DFT results

PBEsol run on substitutional Zn on Si sites at the Σ11 (113)[1-10] STGB in fluorite CoSi2, areal solute density 1.07 atoms/nm² (remark: not checked against measurements) finished: segregation energy at the most favourable site relative to the corresponding bulk CoSi2 site, negative if bound = -0.97 eV